Computed values

α-cristobalite SiO2 by DFT-PBE => crystal density 2.17 g cm⁻³, formation energy ΔEcp relative to the most competing phases -337 meV per atom, cohesive energy Ec 6.38 eV atom⁻¹ [experimental value: density = 2.26 g/cm³ (cristobalite, X-ray density, phase in fly ash sintered at 1200 C, X-ray diffraction), cohesive energy = 6.377 eV per atom (α-cristobalite, 0 K)]